DFT results

The band of the O-C stretch of CH3 bonded to O (mixed with the Hf-O stretch of O bonded to C and Hf; the highest in wavenumber of 3 such; one mode per cell) at the reacting site after the step O-H* + Hf(OMe)4 → O-Hf(OMe)3* + MeOH on Q³ α-cristobalite SiO₂(101) surface (4.9 SiOH nm⁻²) (supercell cross-section 1.6 nm²) was studied in rev-vdW-DF2 (remark: such values missed their lab check in r2SCAN+rVV10; the product may have lower forms), where its harmonic frequency equals 1181 1/cm.

Within r2SCAN+rVV10, the band of the symmetric stretch of H bonded to B and Ge (mixed with the antisymmetric stretch of H bonded to B and Ge; one mode per cell) at the reacting site after the step B2H6(g) → BH3* + BH3(g) (at the two atoms of one dimer (bare Ge and bare Ge)) on otherwise H-covered Si(001)-2×1, with its top layer of Ge (supercell cross-section 2.4 nm²) (remark: the product may have lower forms) is found to have a harmonic frequency of 1578 1/cm and a harmonic vibrational frequency upon H-to-D isotopic substitution of 1132 1/cm.